Q: What does the study of a defect (r²SCAN, against HSE06's band edges) give for Co_Ni in Ga1 K1 Ni2 O6 in P3̄1m?
A: The defect's formation energy in mid-gap, under the growth that favours it is 0.72 eV.

Task: estimate the r²SCAN result for Ba4 Nb9 O16 in I4/mmm.
Answer: magnetic moment 0.00 μB/atom